{"compound": "zinc blende GeSi", "system": "Fᵢ, modeled as ordered, q = -1 defects at 1E20/cm³, no phonon scattering by electrons or holes", "method": "PBEsol (partly with r2SCAN force constants) + T-matrix and Boltzmann transport", "remark": "the same calculation in r2SCAN missed its lab check on dopants that give free carriers; the real, disordered material conducts heat much less well", "average rate of phonon scattering by defects at 0.5 THz from bond-stiffness changes alone [ns⁻¹]": 0.0048, "average rate of phonon scattering by defects at 1 THz from bond-stiffness changes alone [ns⁻¹]": 0.087, "average rate of phonon scattering by defects at 1.5 THz from bond-stiffness changes alone [ns⁻¹]": 0.58, "average rate of phonon scattering by defects at 2 THz from bond-stiffness changes alone [ns⁻¹]": 5.8, "average rate of phonon scattering by defects at 3 THz from bond-stiffness changes alone [ns⁻¹]": 40, "average rate of phonon scattering by defects at 4 THz from bond-stiffness changes alone [ns⁻¹]": 20}
{"compound": "TaSi₂ (tantalum disilicide)", "space_group": "P6₂22, No. 180", "system": "copper diffusion via vacancies, Ta-substitutional, in a pair with V_Ta, rich limits at Δμi = 0 or zero vacancy formation energy, whichever is reached first, without other compounds", "method": "DFT-r2SCAN", "remark": "this method missed its lab check; an upper bound; diffusion in real samples may be far faster", "Q with thermal equilibrium vacancies (Ta-rich limit) [eV]": 8.69, "Q with thermal equilibrium vacancies (Si-rich limit) [eV]": 7.31}
{"compound": "the gas-phase silylation Cu(P(CH3)3)(acac) + SiH4 → Cu(P(CH3)3)(SiH3) + Hacac", "system": "Hacac: acetylacetone (enol), acac: acetylacetonate", "method": "ωB97M-V//ωB97X-D3(BJ)", "remark": "not checked against measurements", "enthalpy of reaction at 298 K [kJ mol⁻¹]": 84.5, "ΔG of reaction at 100 °C and 1 bar [kJ mol⁻¹]": 73.4, "ΔG of reaction at 200 °C and 1 bar [kJ mol⁻¹]": 70.3, "ΔG of reaction at 300 °C and 1 bar [kJ mol⁻¹]": 67.1, "ΔG of reaction at 400 °C and 1 bar [kJ mol⁻¹]": 63.9}
{"compound": "reaction Co(CH2CHCH2)(CO)3(g) → Co(s) + C2H4(g) + 1/2 C2H2(g) + 3 CO(g)", "method": "RPBE//rev-vdW-DF2", "remark": "this method missed its lab check, putting depositions too far uphill", "ΔE_elec of reaction [eV]": 3.23, "Gibbs free energy of reaction at 200 °C and 1 bar partial pressure of each gas [eV]": 0.53, "Gibbs free energy of reaction at 300 °C and 1 bar partial pressure of each gas [eV]": 0.02, "Gibbs free energy of reaction at 400 °C and 1 bar partial pressure of each gas [eV]": -0.48}
{"compound": "shorted MIM capacitor with a wurtzite AlN(0001) dielectric and Ta(110) electrodes", "system": "8-cation-layer monodomain film, abrupt interfaces, body-centered cubic tantalum strained to match", "method": "RPBE on r2SCAN+rVV10 geometries", "remark": "not checked against measurements", "electric field in the film perpendicular to the interfaces (positive in the polarisation direction) [MV/cm]": 3.3}
{"compound": "bare TiN(100)", "system": "reaction [C4H7O]* + Ru(PhEt)(Et-chd) → [C4H7O]Ru(PhEt)* + Et-chd (Ru(PhEt)(Et-chd) = (1-ethyl-1,4-cyclohexadiene)(ethylbenzene)ruthenium) at a full inhibitor layer of butanal (bound by butanal → C4H7O* + ½ H2; 5.6 per nm²), 1.78 nm² cell", "method": "optB88-vdW//r2SCAN+rVV10", "remark": "not checked against measurements; from a constrained structure, not a true saddle; its electronic state is in doubt", "activation energy Ea referenced to the adsorbed state [eV]": 5.14}
{"compound": "perovskite-phase SrTiO₃ with La occupying 1 of the Sr sites and Al occupying 1 of the Ti sites in 4 formula units", "system": "(001) epilayer, -1% biaxial strain, most stable atomic arrangement identified, sp. gr. P2", "method": "r2SCAN+rVV10", "remark": "not checked against measurements; for one orientation of the dopants", "average Al bond length [Å]": 1.910, "minimum Al bond distance d_min [Å]": 1.893, "ECoN(Al)": 6, "maximum deviation of aluminum from its ideal crystallographic position [Å]": 0.00, "maximum deviation of oxygen from its ideal crystallographic position [Å]": 0.34}
{"compound": "monoclinic HfO2", "space_group": "P21/c", "system": "Ir on Hf's site, net spin 0 μB at charge +1 and 1 μB at charge 0", "method": "HISS", "remark": "the spin is unsure; a lower electronic state was found; such values missed their lab check", "E(q = +1, Req of q = 0) − E(q = +1, Req of q = +1) [eV]": 1.52, "mean number of phonons emitted (Huang–Rhys factor) on relaxing in charge state +1 from the charge 0 geometry": 35, "effective phonon energy ħΩ in charge state +1, along the +1/0 configuration coordinate [meV]": 39, "E(q = 0, Req of q = +1) − E(q = 0, Req of q = 0) [eV]": 1.64, "mean number of phonons emitted (Huang–Rhys factor) on relaxing in charge state 0 from the charge +1 geometry": 62, "effective phonon energy ħΩ in charge state 0, along the +1/0 configuration coordinate [meV]": 23}
{"compound": "Ru(0001), with a quarter layer of O in hcp hollows (2×2)", "system": "C atom (in C4F5; bonded to F and 2 C, and to Ru of the surface; one of 2 alike) of reacted hexafluorobutadiene (split into F (on Ru) and C4F5 (on O and Ru)), coverage 0.99 per nm²", "method": "r2SCAN+rVV10", "remark": "other products may be lower", "internuclear distance of the carbon-fluorine bond [Å]": 1.38, "length of the shortest carbon–carbon bond [Å]": 1.50, "maximum C–C bond length [Å]": 1.53, "distance from adsorbate C to the bonded surface Ru atom [Å]": 2.17, "vertical distance above the highest heavy atom of the adsorbate-free surface [Å]": 0.8}
{"compound": "free-standing single layer of 1T-ZrSe₂ with one Se atom missing", "method": "dielectric-dependent range-separated hybrid r2SCAN", "remark": "a shallow level, mostly set by the cell's size; depends on the cell's size; such values missed their lab check", "(2+/+) double donor level above the valence band [eV]": 1.06, "(2+/+) double donor level below the conduction band [eV]": 0.76, "position of the +2/+1 defect transition level relative to E_vac [eV]": -5.43, "(+/0) donor level above the valence band [eV]": 1.32, "(+/0) donor level below the conduction band [eV]": 0.51, "position of the +1/0 defect transition level relative to E_vac [eV]": -5.18}
{"compound": "trimethyl(pyrrolidino)silane adsorbed on 4H-SiC(0001), with one OH on each top Si atom", "system": "coverage 1.02 per nm², intact", "method": "r2SCAN+rVV10", "remark": "not checked against measurements; an idealized termination", "energy of adsorption, negative when adsorption is favorable [eV]": -0.68}
{"compound": "interstitial O in amorphous Ga-Zn oxide (Ga:Zn = 1:2)", "system": "at a site where it rests at charge 0 as a peroxide ion, with O bonded to Ga at 1.95 Å, Zn at 2.07 Å, Zn at 2.25 Å, and O bonded to Zn at 2.07 Å, Zn at 2.09 Å", "method": "DFT-r2SCAN", "remark": "a learned potential made the glass; not checked against measurements, and a related check on crystals missed; a single hole may be bound too weakly; one site in one model", "(0/-) acceptor level below the conduction band [eV]": 1.32, "(-/2-) double acceptor level below the conduction band [eV]": 1.14, "(0/-) acceptor level above the valence band [eV]": 0.22, "(-/2-) double acceptor level above the valence band [eV]": 0.40}
{"compound": "atomic O adsorbed on θ-TaN(0001), with a full layer of NH in the places of the next N", "system": "coverage of 1.12 nm⁻²", "method": "r2SCAN+rVV10", "remark": "the program warned about an electronic state; an idealized termination; a bond of the surface opens", "distortion energy of the surface on adsorption [eV]": 3.24, "adsorbate-surface interaction energy E_int at the adsorbed geometry [eV]": -8.65, "nonlocal vdW term of the adsorption energy [eV]": 0.14, "adsorption-induced change in zero-point energy [eV]": 0.08, "top harmonic vibrational wavenumber of the adsorbate [cm^-1]": 918}
{"compound": "isolated GaN(112̄0) slab of 10 cation planes built from the P6_3mc wurtzite phase", "system": "clean slab", "method": "one-shot HSE06 on r2SCAN+rVV10 orbitals and geometries", "remark": "not checked against measurements; the k-mesh can miss a band edge", "electron affinity measured from the bulk EC to the mean of the two surface vacuum levels [eV]": 3.47}
{"compound": "bare (110) face of tungsten", "system": "trichloro(cyclopentadienyl)hafnium adsorbed on a full inhibitor layer of aniline (bound by aniline → C6H6N* + ½ H2; 2.0 per nm²), less one molecule per cell,, 1.48 nm² surface unit cell, gas-phase pressure of 10 Pa", "method": "transition-state theory on r2SCAN+rVV10", "remark": "not checked against measurements; with estimated vibrations", "log10 of the equilibrium fractional coverage by the intact molecule at 250 °C, ignoring reactions": 0.0}
{"compound": "CHNH adsorbate on Mo(321)", "method": "rev-vdW-DF2", "remark": "this method missed its lab check", "ΔEf (vs. CH₄(g), NH₃(g), H₂(g)) [eV]": 0.04}
{"compound": "elementary step Ir(CH₂CHCH₂)(CH₂CHCH)* → Ir(CH₂CHCH₂)* + CH₂CHCH* on Si-terminated IrSi(011) (b < a < c setting)", "method": "rev-vdW-DF2", "remark": "this method puts whole depositions too far uphill", "reaction energy with each species adsorbed separately [eV]": -0.38}
{"compound": "a 3-atom Ta cluster on monolayer 1T-HfS2", "system": "lowest form found, unreacted with the surface", "method": "rev-vdW-DF2", "remark": "the same calculation in r2SCAN+rVV10 missed its lab check; a much lower form may have been missed; rests on an intact structure that is metastable against reacting with the surface", "binding energy per atom relative to isolated adatoms (positive = bound) [eV]": 0.01, "detachment energy of one atom to an isolated adatom [eV]": 0.88, "energy per atom above the bulk-metal reference [eV]": 2.77, "Eb/n relative to isolated gas-phase atoms (positive = bound) [eV]": 5.48}
{"compound": "amorphous In-Ga-Zn oxide (In:Ga:Zn = 3:1:2)", "system": "O atom (bonded to 3 In and 1 Zn at 2.06 to 2.17 Å), defect-free, quenched sample 6", "method": "LAK on r2SCAN geometries", "remark": "such values missed their lab check; a learned potential made the glass", "¹⁷O C_Q [MHz]": -1.07}
{"compound": "β-Si₃N₄(0001) surface terminated with 6.0 OH nm⁻² and 6.0 NH nm⁻²", "system": "reaction O-H* + Hf(MeCp)2Me(OMe) → O-Hf(MeCp)2Me* + MeOH (Hf(MeCp)2Me(OMe) = methoxo(methyl)bis(methylcyclopentadienyl)hafnium), supercell area of 1.50 nm²", "method": "r2SCAN+rVV10", "remark": "the slab has a lower form", "Bader charge of the reacting H atom at the transition state [e]": 0.65, "Bader charge of the reacting Hf atom at the transition state [e]": 2.25}
{"compound": "a free-standing (111) film of 3 cation layers cut from polar orthorhombic (Pca21) Hf0.5Zr0.5O2", "system": "polar axis c, Hf and Zr in alternate planes, with 4 H2O taken up on each face per 45 Å² cell", "method": "r2SCAN+rVV10", "remark": "not checked against measurements", "average M–O_3c bond length on the negative polar face [Å]": 2.11, "average Bader charge of O bonded to 3 cations at the negative polar face [e]": -1.31, "average M–O_4c bond length on the negative polar face [Å]": 2.18, "average Bader charge of O bonded to 4 cations at the negative polar face [e]": -1.34, "mean metal–OH distance for OH bonded to 1 metal atom at the negative polar face [Å]": 2.09, "average net Bader charge of 1-fold cation-coordinated OH at the negative polar surface [e]": -0.67}
{"compound": "InGaZnO₄ (indium gallium zinc oxide)", "space_group": "P2/m, No. 10", "system": "V_In–W_In, cation-ordered structure, lowest-energy configuration for each charge state", "method": "DFT-r2SCAN", "remark": "not checked against measurements", "Ω_rel for q = +1 with EF at the valence-band maximum [Å^3]": -0.5, "trace of the relaxation volume tensor for q = +1, EF at the CBM [Å^3]": 2.7}
{"compound": "an isolated pair of neutral C and Ag atoms", "system": "lowest electronic state found, head-on collision, by centre-of-mass energy", "method": "scalar-relativistic LDA", "remark": "not checked against measurements", "minimum interatomic separation R_min in a collision at 1000 eV [Å]": 0.412, "minimum interatomic separation R_min in a collision at 3000 eV [Å]": 0.2653}
{"compound": "amorphous multicomponent oxide with In, Ga and Zn cations in a mole ratio of 2:1:1", "system": "O atom (bonded to 2 In and 1 Zn at 1.95 to 2.16 Å), defect-free quenched configuration #3", "method": "HSE06 on r2SCAN geometries", "remark": "such values missed their lab check; a learned potential made the glass", "¹⁷O C_Q [MHz]": 2.16}